monoclinic Ce-Co-Al compound CeCoAl (space group C2/m) was studied in r2SCAN, where its ρ_calc equals 6.79 g/cc, its formation energy ΔEcp relative to the most competing phases equals -56 meV/atom, its atomisation energy per atom equals 4.56 eV per atom and its DOS at EF equals 0.71 per eV per atom.
Within PBEsol, tetragonal Li-Er-Ir compound LiEr₃Ir₂ (space group P4/mmm) is found to have a ρ_calc of 11.84 g/cc, a formation energy ΔEcp relative to the most competing phases of 122 meV/atom and a DOS at EF of 0.70 per eV per atom.
Within r2SCAN, Mn3C2 (space group R-3c) is found to have a ρ_calc of 6.57 g/cc, a formation energy ΔEcp relative to the most competing phases of 61 meV/atom, an atomisation energy per atom of 4.99 eV per atom and a DOS at EF of 0.24 per eV per atom.
triclinic RbC₄O₄N₃H₂ (space group P1̄) was studied in r2SCAN, where its ρ_calc equals 2.37 g/cc, its formation energy ΔEcp relative to the most competing phases equals 219 meV/atom and its atomisation energy per atom equals 5.07 eV per atom.